Computed values

According to HSE, Sn_In in ordered PdIn₀.₅Ga₀.₅ (#194) (1 of 8 replaced) has a substitution energy E_sub of -0.10 eV.
At the r²SCAN level, the (100) surface of SrZnOTe (Cmc21) (4.2 Å film) shows a γ_surf of 0.53 J/m2.
According to HISS, Sc3Co2RhPt6 (C2/m) has a net magnetization of 0.44 μ_B/atom.
According to rMS-RPBEl, ZnSe (112̄0) (#160) (8.0 Å thick film) has an electron affinity χ of 3.31 eV. As measured, ZnSe (F-43m) has an electron affinity of 4.09 eV (approximate value).
At the MACE-MPA-0 (machine-learned potential) level, a neutral C vacancy (site 1 of 3) in Ge2SiC (Pm) (24-atom cell, from the pure elements) shows a defect formation enthalpy ΔHf of -0.04 eV.
At the GGA-PBEsol level, neutral Eu_Mg in EuMg₂H₆ (#123) (periodic cell with 36 atoms) shows a total spin magnetic moment of the cell of 35 μB and a largest single-site spin moment (m_max) of 6.628 μB.
According to r²SCAN, Ru_Si in HP3-SiS₂ (1 of 8 replaced) has a median energy of optical transitions of 5.931 eV.
At the vdW-DF-C09 level, the (100) surface of Ca2PtO4 (Pbam) (5.7 Å film) shows an E_vac − E_VBM of 3.70 eV.
According to r²SCAN, RuPt (101̄1) (#166) (4.7 Å thick film) has an E_vac − EF of 5.35 eV.
According to optB88-vdW, Ta substituting for Nb in TiNbRu2 (P4/mmm) (1 in 8) (remark: doubtful: it includes the strain energy of another functional's geometry) has a substitution energy E_sub of -0.37 eV.
At the r²SCAN level, a (100) film of SrS3 (about 13 Å thick, with Se for the outermost S) shows an E_vac − E_VBM of 5.55 eV.
According to r²SCAN, Hf₄GeC₂P (112̄0) (#187) (5.0 Å thick film) has a mean distance to the closest neighbouring atom of 2.296 Å, a separation of the film's two opposite outermost atomic planes of 3.973 Å and a minimum distance between any two atoms of 2.138 Å.
According to HSE12, W substituting for Ta in TaIrSi (Pnma) (1 in 8) has a DOS within ~0.4 eV of EF of 0.184 states/eV per atom.
At the r²SCAN+rVV10 level, As_Se in TaPtSe₂Te₂ (#164) (1 of 8 replaced) shows an a-axis lattice constant of 3.720 Å, a cell length c of 12.03 Å, an average distance from the dopant site to its 3 nearest neighbors of 2.495 Å and a relative change in volume per atom of -2.036 %.
At the DFT-LDA level, Hg_In in Bi2Te3-type In₂Te₃ (#166) (1 of 14 replaced) shows a DOS within ~0.4 eV of EF of 0.443 states/eV per atom.
According to r²SCAN+rVV10, Ni_Ir (site 1 of 3) in Ca₂Ir₄InGe₃ (#21) (1 of 12 replaced) has a DOS within ~0.4 eV of EF of 0.431 states/eV per atom.
At the r²SCAN level, Fe_Pt in PtNiAl₂ (#119) (1 of 9 replaced) shows an a-axis lattice constant of 3.613 Å, a cell length c of 8.052 Å, an average distance from the dopant site to its 12 nearest neighbors of 2.622 Å and a relative change in volume per atom of -0.506 %.
At the GGA-PBEsol level, LiRhSe2 (P-3m1) shows an elastic-constant Debye temperature TD of 303.4 K.
At the WC level, Pd_Ag in Ca₂AgO₆I (#146) (1 of 4 replaced) (remark: doubtful: it includes the strain energy of another functional's geometry) shows a substitution energy E_sub of 1.09 eV.
At the HSE06+D3(BJ) level, Al_Ta in TaS₂ (#166) (1 of 8 replaced) shows a DOS within ~0.4 eV of EF of 0.309 states/eV per atom.
According to MACE-MPA-0 (machine-learned potential), the (110) surface of MoMn2Ga (Fm-3m) (8.2 Å film) has a γ_surf of 2.07 J/m2.
According to r²SCAN, the (10-10) surface of BaLa2Se3 (P-3m1) (15.0 Å film) has a DOS within ~0.2 eV of EF of 0.587 states/eV per atom.
At the DFT-LDA level, Ru_Fe in FeCo₃ (#164) (12.5% Ru substitution) shows a DOS within ~0.4 eV of EF of 1.368 states/eV per atom, a spin polarization near EF of -4.93 %, a total spin magnetic moment of the cell of 30.71 μB and a largest single-site spin moment (m_max) of 1.498 μB.
At the r²SCAN level, LiFePb₂O₆ (#146) (remark: doubtful: the run may have ended in a false, metastable or unconverged electronic or spin state) shows a cell volume per atom of 11.5 Å³ per atom.
At the r²SCAN+rVV10 level, the (311) surface of Pt3Al (Pm-3m) (7.0 Å film) shows a DOS within ~0.2 eV of EF of 0.635 states/eV per atom.
According to r²SCAN, Au_Pt (next to 4 Ge, 3 Pd and 3 Pt) in PdPt₂NiGe₂ (#156) (1 of 12 replaced) has an a-axis lattice constant of 4.012 Å, a cell length c of 6.525 Å, an average distance from the dopant site to its 10 nearest neighbors of 2.791 Å and a relative change in volume per atom of 0.710 %.
According to HSE12s, Au_Ru in Sc₄RuZnGa₂ (#166) (1 of 4 replaced) has a DOS within ~0.4 eV of EF of 0.361 states/eV per atom.
According to GGA-PBEsol, the (11-20) surface of rock-salt SnTe (Fm-3m) (8.9 Å film) has a mean distance to the closest neighbouring atom of 2.956 Å, a separation of the film's two opposite outermost atomic planes of 6.800 Å and a minimum distance between any two atoms of 2.955 Å.
At the optPBE-vdW level, the (110) surface of BaCuSn (C2/m) (16.6 Å film) shows an E_vac − EF of 2.86 eV.
At the HSE12s level, MnNiCu₂ (100) (#139) (3.5 Å thick film) (remark: doubtful: it includes the strain energy of another functional's geometry) shows a γ_surf of 1.27 J/m2.
According to r²SCAN+rVV10, neutral V_Ni in Ni₃Ge (#194) (Ni-rich limit, 24-atom supercell) has a defect formation enthalpy ΔHf of 0.93 eV.
According to PET-OMat-S (machine-learned potential), Ti_Sc in ScS (#194) (1 of 18 replaced) has a substitution energy E_sub of 1.05 eV.